Computed values

## KF (Fm-3m, No. 225)
LAK results
formation energy from the elements: -3.03 eV per atom
observed: formation enthalpy = -134.5 kcal/mol (298 K)

## Cd3Se2Te (P-3m1, No. 164)
AM05 results
remark: doubtful: it includes the strain energy of another functional's geometry
formation energy from the elements: -0.40 eV per atom